Simulation summary

When Ag (Fm-3m) is measured, the bulk modulus is 100 GPa (approximate value).
Task: estimate the DFT (r2SCAN) result for fcc Ag.
Answer: B0 105 GPa

Task: estimate the PET-OMAD-S (machine-learned potential) result for Sn3Pb2Si (P3m1).
Answer: wavenumber of the lowest-lying optical phonon at the Brillouin zone centre (negative if imaginary) 13.68 1/cm

Task: estimate the SevenNet-0 (machine-learned potential) result for BaSrGa₄ (P2/m, #10).
Answer: volume per atom 28.1 Å³ per atom

Task: estimate the MVS result for Co₆IrGe₄ (P3m1, #156).
Answer: magnetic moment per atom 0.62 μ_B/atom

Task: estimate the B3LYP result for Sr₂SnS₃ (C2/c, #15) (remark: doubtful: it includes the strain energy of another functional's geometry).
Answer: ΔE vs. Immm order -1.356 meV/atom

Task: estimate the DFT (r2SCAN) result for Nb₃TaMo₄ (P4/mmm, #123).
Answer: C33 393.1 GPa, C44 52.98 GPa, Hill-averaged Poisson ratio 0.348, longitudinal sound speed in the polycrystalline material 5.619 km/s, aggregate shear-wave velocity VS 2.715 km/s and elastic-constant Debye temperature TD 355.6 K

Q: What does GAM give for La₂W₂C₃ (C2/m, #12)?
A: The formation enthalpy is 0.40 eV/atom.

Q: What does hybrid DFT (HSE06) give for MnHgBr2 (C2/m)?
A: The maximum atom-resolved spin moment is 4.534 μB.

Task: estimate the TM result for RbCoO₆Br (P312, #149).
Answer: magnetic moment per atom 0.11 μ_B/atom

Task: estimate the GFN1-xTB (tight binding) result for AlB₆N₇ (R3, #146) (remark: without LO-TO splitting).
Answer: highest-frequency Γ mode without LO–TO splitting 1293 1/cm

Task: estimate the DFT-LDA result for Ca3CdO (Pm-3m).
Answer: DOS near EF (about ±0.2 eV) 0.649 states/eV per atom

Q: What does DFT-LDA give for L12 Fe₃Ga (ε = +2% along [110], all other strain components zero)?
A: The magnetic moment per atom is 1.72 μ_B/atom.